First-principles data

Formula & Space group & Theory & Remark & Result \\
\hline
Yb2CdSb2 & Cmc21 & HSE06 hybrid DFT & - & calculated band gap with spin-orbit coupling 0.00 eV \\
ScPdSi$_2$ & Cmcm & r2SCAN meta-GGA & metallic, and in good metals electrons carry most of the heat & bulk over shear modulus 2.24; longitudinal sound speed 6.33 km/s; transverse sound speed 3.35 km/s; mean sound speed 3.74 km/s; Debye temperature 438 K; minimum lattice thermal conductivity 1.1 W/(m K) \\